First-principles data

Formula; Space group; Case; Method; Remark; Result; lab value
c-Si; -; In–Ni defect pair (In_Si–Ni_i), most stable geometry for each charge state; r2SCAN; -; "(0/1-) acceptor level above the valence band 0.38 eV; pressure coefficient of the energy separation from the VBM up to the (0/-1) level -14 meV/GPa; pressure dependence of the (0/-1) level depth below E_C, d(E_C − E_T)/dP -3 meV/GPa"; -
ordered Hf0.5Zr0.5O2; Pc, monoclinic; substitutional Cr on the Hf site, M_tot = 3 μ_B at q = -1, M_tot = 4 μ_B at q = -2; DD-r²SCAN; -; "(1-/2-) double acceptor level above the valence band 4.62 eV; (1-/2-) double acceptor level below the conduction band 1.71 eV"; -
B-Nb2O5; -; substitutional La on the Nb site; DD-RSH-CAM; less sure for a partly filled d or f shell; "(0/2-) transition level above the valence band 2.26 eV; (0/2-) transition level below the conduction band 2.56 eV"; -
4H-SiC; P6_3mc, hexagonal; N–Ti defect pair (N_C–Ti_Si), most stable geometry for each charge state; HSE06; not checked against measurements; "(1+/0) donor level above the valence band 2.18 eV; pressure coefficient of the energy separation from the VBM up to the (+1/0) level 12 meV/GPa; pressure dependence of the (+1/0) level depth below E_C, d(E_C − E_T)/dP -10 meV/GPa"; -
hexagonal La2O3; P-3m1, trigonal; substitutional C on the O site, spin magnetic moments of 1 and 2 μB in charge states +3 and +2, respectively, metastable in charge state +2; HSE06; one charge is never the lowest (negative U); "(3+/2+) triple donor level above the valence band 4.06 eV; (3+/2+) triple donor level below the conduction band 1.18 eV"; -
ferroelectric orthorhombic HfO2; -; Ti–H defect pair (Ti_Hf–H_i), most stable geometry for each charge state; r2SCAN; not checked against measurements; "(0/2-) transition level above the valence band 3.49 eV; pressure coefficient of the energy separation from the VBM up to the (0/-2) level 11 meV/GPa; pressure dependence of the (0/-2) level depth below E_C, d(E_C − E_T)/dP 0 meV/GPa"; -
Al2MgO4 spinel; -; Pt at an interstitial site; HSE06; "a lower state may be missing; spin-orbit coupling matters here, and is left out; less sure for a partly filled d or f shell; the host's gap may be too narrow; this method missed its lab check"; "(2+/1+) double donor level above the valence band 3.07 eV; (2+/1+) double donor level below the conduction band 4.11 eV; (1+/0) donor level above the valence band 3.44 eV; (1+/0) donor level below the conduction band 3.74 eV"; -
zinc blende AlAs; F-43m, cubic; substitutional Cr on the Al site, M_tot = 2 μ_B at q = +1, M_tot = 3 μ_B at q = 0; r2SCAN; "may be a broken-symmetry spin state; this method missed its lab check"; "(1+/0) donor level above the valence band 0.41 eV; (1+/0) donor level below the conduction band 1.40 eV"; -
adsorbed In atom on suspended single-layer penta-PdSe2; -; -; r²SCAN+rVV10+SOC; such values missed their lab check; "(1+/0) donor level above the valence band 0.79 eV; (1+/0) donor level below the conduction band 0.82 eV; position of the +1/0 defect transition level relative to E_vac -4.82 eV; (0/1-) acceptor level above the valence band 1.38 eV; (0/1-) acceptor level below the conduction band 0.22 eV; position of the 0/-1 defect transition level relative to E_vac -4.22 eV"; -
tetragonal ordered Mg0.5Zn0.5Se; P-4m2, tetragonal; Cl at an interstitial site, atomically ordered alloy; DD-RSH-CAM; "a lower state may be missing; the guest may have taken a host atom's site; this method missed its lab check"; "(1+/1-) transition level above the valence band 1.95 eV; (1+/1-) transition level below the conduction band 1.80 eV"; -
BN; F-43m; Ce on B's site; r²SCAN with HSE06 band edges; "not converged with the cell's size; less sure for a partly filled d or f shell; the host's gap may be too narrow; not checked against measurements"; "(1+/0) donor level above the valence band 3.91 eV; (1+/0) donor level below the conduction band 1.88 eV"; -
α-GaN; -; Be–Cd defect pair (Be_Ga–Cd_Ga), most stable geometry for each charge state; r2SCAN; "the pair may not be bound; not checked against measurements"; "(1-/2-) double acceptor level above the valence band 0.86 eV; pressure coefficient of the energy separation from the VBM up to the (-1/-2) level 5 meV/GPa; pressure dependence of the (-1/-2) level depth below E_C, d(E_C − E_T)/dP 30 meV/GPa"; -
tetragonal ordered In0.5Al0.5P; P-4m2, tetragonal; substitutional Pt on the Al site; r²SCAN with HSE06 band edges; "spin-orbit coupling matters here, and is left out; less sure for a partly filled d or f shell; a charge may not be stable"; "(2+/1+) double donor level above the valence band 0.01 eV; (2+/1+) double donor level below the conduction band 2.26 eV"; -
sapphire (Al2O3); -; Cl–F defect pair (Cl_O–F_O), most stable geometry for each charge state; DD-r²SCAN; "its two charges lie on unlike sites or axes; not checked against measurements"; "(0/2-) transition level above the valence band 8.95 eV; pressure coefficient of the energy separation from the VBM up to the (0/-2) level 29 meV/GPa; pressure dependence of the (0/-2) level depth below E_C, d(E_C − E_T)/dP 22 meV/GPa"; -
beta-Si3N4; -; P–P defect pair (P_Si–P_Si), M_tot = 1 μ_B at q = -1, M_tot = 0 μ_B at q = -2; DD-r²SCAN; "it has rearranged away from the named sites; one charge is never the lowest (negative U)"; "(1-/2-) double acceptor level above the valence band 4.92 eV; (1-/2-) double acceptor level below the conduction band 2.03 eV"; -
rhombohedral AlLaO3; -; substitutional Cu on the Al site, M_tot = 0 μ_B at q = +2, M_tot = 1 μ_B at q = +1; HSE06; the spin is unsure; "(2+/1+) double donor level above the valence band 0.15 eV; (2+/1+) double donor level below the conduction band 5.32 eV"; -
interstitial oxygen in amorphous gallium zinc oxide (Ga:Zn = 1:2); -; at a site where it rests at charge 0 as a peroxide ion, with O bonded to Zn at 1.97 Å, Ga at 2.21 Å, Zn at 2.24 Å, and O bonded to Zn at 1.93 Å, Zn at 2.00 Å; HSE06; "a learned potential made the glass; not checked against measurements, and a related check on crystals missed; one site in one model; includes a lasting rearrangement of the glass"; (0/2-) transition level above the valence band 1.22 eV; -
GaAl3P4; P-43m; Ir on Al's site, an ordered alloy; r²SCAN with HSE06 band edges; "spin-orbit coupling matters here, and is left out; less sure for a partly filled d or f shell; a charge may not be stable"; "(1-/2-) double acceptor level above the valence band 2.29 eV; (1-/2-) double acceptor level below the conduction band 0.02 eV"; -
atomic aluminum adsorbed on a freestanding monolayer of gray arsenic; -; -; dielectric-dependent range-separated hybrid r²SCAN; such values missed their lab check; "(1+/0) donor level above the valence band 1.53 eV; (1+/0) donor level below the conduction band 1.56 eV; position of the +1/0 defect transition level relative to E_vac -4.77 eV; (0/1-) acceptor level above the valence band 2.25 eV; (0/1-) acceptor level below the conduction band 0.83 eV; position of the 0/-1 defect transition level relative to E_vac -4.04 eV"; -
zinc blende GaP; F-43m, cubic; substitutional Ge on the P site, M_tot = 1 μ_B at q = 0, M_tot = 0 μ_B at q = -1; HSE06; -; "(0/1-) acceptor level above the valence band 0.28 eV; (0/1-) acceptor level below the conduction band 1.98 eV"; "GaP (F-43m): defect level above the valence band 257 meV (for Ge, acceptor); GaP (zincblende, F-43m): defect level above the valence band 0.265 eV (for Ge, acceptor, P site)"
tetragonal rutile SnO2; -; substitutional Ir on the Sn site, M_tot = 2 μ_B at q = +1, M_tot = 1 μ_B at q = 0; DD-r²SCAN; -; "(1+/0) donor level above the valence band 2.19 eV; (1+/0) donor level below the conduction band 1.80 eV"; -
one excess W atom in hydrogenated a-SiCN at 21 at.% H; -; averaged over the lowest-energy site in each cell; DD-PBE0 on r²SCAN geometries; "not checked against measurements; the glass is a bond-switching model; the guest binds to a flaw of the glass in some cells"; "(3+/2+) triple donor level above the valence band 0.87 eV; (2+/1+) double donor level above the valence band 1.07 eV; (1+/0) donor level above the valence band 1.50 eV"; -
cubic ordered AlSb0.75As0.25; P-43m, cubic; substitutional Cd on the Al site, atomically ordered alloy; HSE06 + a hydrogenic model with r²SCAN's band mass; "spin-orbit coupling matters here, and is left out; not converged with the cell's size; not checked against measurements"; "(0/1-) acceptor level above the valence band 0.06 eV; (0/1-) acceptor level below the conduction band 1.37 eV"; -
cubic ordered Mg0.25Zn0.75Se; P-43m, cubic; substitutional Ni on the Zn site, atomically ordered alloy; HSE06; "less sure for a partly filled d or f shell; the host's gap may be too narrow; this method missed its lab check"; "(0/1-) acceptor level above the valence band 2.01 eV; (0/1-) acceptor level below the conduction band 0.63 eV"; -
ZnTe; F-43m; Ni on Zn's site, net spin 2 μB at charge 0 and 1 μB at charge -1; DD-r²SCAN; -; "(0/1-) acceptor level above the valence band 1.26 eV; (0/1-) acceptor level below the conduction band 1.23 eV"; -
orthorhombic ordered Mg0.5Zn0.5O; Pmc2_1, orthorhombic; substitutional Gd on the Zn site, atomically ordered alloy; DD-RSH-CAM + a hydrogenic model with r²SCAN's band mass; "the host's gap may be too wide; this method missed its lab check; 4f levels left out"; "(1+/0) donor level above the valence band 5.65 eV; (1+/0) donor level below the conduction band 0.08 eV"; -
an adatom of Zn on free-standing monolayer 2H-WS2; -; -; HSE06; "a charge is only barely stable; such values missed their lab check"; "(1+/0) donor level above the valence band 0.03 eV; (1+/0) donor level below the conduction band 2.34 eV; position of the +1/0 defect transition level relative to E_vac -6.09 eV"; -
free-standing 2H-WSe2 ML with Ni at one W site and an H atom adsorbed beside it; -; -; r²SCAN+rVV10+SOC; such values missed their lab check; "(1+/0) donor level above the valence band 0.03 eV; (1+/0) donor level below the conduction band 1.39 eV; position of the +1/0 defect transition level relative to E_vac -5.06 eV; (0/1-) acceptor level above the valence band 0.83 eV; (0/1-) acceptor level below the conduction band 0.58 eV; position of the 0/-1 defect transition level relative to E_vac -4.26 eV"; -
zircon (ZrSiO4); -; substitutional Cd on the Si site; G₀W₀@r²SCAN + r²SCAN relaxation energies; "the host's gap may be too narrow; not converged with the cell's size; not checked against measurements"; (1-/2-) double acceptor level above the valence band 2.09 eV; -
Si_S defect in a free-standing 1T-PtS2 monolayer; -; -; dielectric-dependent range-separated hybrid r²SCAN; "the same atoms are lower as another defect; such values missed their lab check"; "(1+/0) donor level above the valence band 0.40 eV; (1+/0) donor level below the conduction band 2.76 eV; position of the +1/0 defect transition level relative to E_vac -6.86 eV; (0/1-) acceptor level above the valence band 2.19 eV; (0/1-) acceptor level below the conduction band 0.97 eV; position of the 0/-1 defect transition level relative to E_vac -5.07 eV"; -
tetragonal TiSrO3; -; substitutional Ni on the Ti site, M_tot = 1 μ_B at q = -1, M_tot = 2 μ_B at q = -2; DD-r²SCAN; "one charge is never the lowest (negative U); depends on the cell's size; may include a distortion of the host itself"; "(1-/2-) double acceptor level above the valence band 0.99 eV; (1-/2-) double acceptor level below the conduction band 2.76 eV"; -
cubic ordered Ga0.875Al0.125As; F-43m, cubic; substitutional W on the Ga site, ordered compound, not a random alloy, Wyckoff site 4a, 4 × As at d_avg = 2.46 Å; HSE06; "spin-orbit coupling matters here, and is left out; less sure for a partly filled d or f shell"; "(1+/0) donor level above the valence band 0.92 eV; (1+/0) donor level below the conduction band 0.56 eV"; -